Ba<sub>2</sub>F<sub>6</sub>Zn in I4/mmm by r2SCAN -> calculated band gap 5.71 eV
AgNbZr in P4/nmm by r2SCAN -> calculated band gap 0.00 eV